r²SCAN gives O8Si3Sr2 (space group C2/m) an absorption edge at α = 10 μm⁻¹ of 6.413 eV, a spectral reflectance at 589 nm of 7.951 %, a real refractive index (589 nm) of 1.786, a k (589 nm) of 0.000, a real refractive index (193 nm) of 2.056 and a k (193 nm) of 0.154.

r²SCAN predicts that SrRhIrGe2 (space group I-4m2) has a lattice constant a of 4.197 angstrom, a c of 10.84 angstrom, a theoretical density of 9.179 g/cc, an average nearest-neighbor distance of 2.624 angstrom, a shortest center-to-vertex distance in the Sr coordination polyhedron of 3.298 angstrom and a longest Sr–neighbour distance in the first coordination sphere of 3.428 angstrom.

PBEsol gives As6BiK3Se12 (space group P-3) an atomic volume of 27.8 Å³/atom.

PBEsol+D3(BJ) gives BSb (space group P42/mnm) (+3.6% shear strain between [110] and [001]) a theoretical direct gap E_g,dir of 0.583 eV.

r²SCAN+D3(BJ) gives C12H10Br2CdN2O4 (space group P-1) (remark: doubtful) a direction-averaged hole mass m_h (harmonic mean) of 1.233 m_e.

r²SCAN gives AsGa3In3P5 (space group P3m1) ([1-100] axis strained uniaxially by -1%) a strain averaged over the two transverse directions of 0.246 %.

r²SCAN gives N2STi2 (space group Cmc21) an atomic volume of 18.0 Å³/atom.

MACE-MPA-0 (machine-learned potential) predicts that LiRhSnZr (space group F-43m) has an aggregate compressional wave velocity V_P of 5.266 km/s, a polycrystalline shear wave velocity of 2.783 km/s and an elastic-constant Debye temperature T_D of 362.1 K.